Computed values

crystal & theory & remark & log10 of the compensating charge density in cm⁻³ \\
\hline
WS2:Ta (N_Ta = 10^19 cm⁻³, T_growth = 900 °C, anion share = 0.6) & VASP (PBEsol with hybrid band edges) & an upper limit & 12 \\
Cu2O:Na (N_Na = 10^18 cm⁻³, T_growth = 880 °C, anion share = 0.4) & HSE06 defect energies in mass-action equilibrium & - & 13.93 \\
10^20.15 cm⁻³ Ga-doped germanium grown at a temperature of 700 °C & our DFT code (r²SCAN) & an upper limit & 12 \\
WSe2:Nb (N_Nb = 10^20.7 cm⁻³, T_growth = 1100 °C, anion share = 0.92) & VASP (PBEsol with hybrid band edges) & an upper limit & 12 \\
GaAs:Be (N_Be = 10^16.91 cm⁻³, T_growth = 650 °C, anion share = 0.1) & our DFT code (r²SCAN) & an upper limit & 12 \\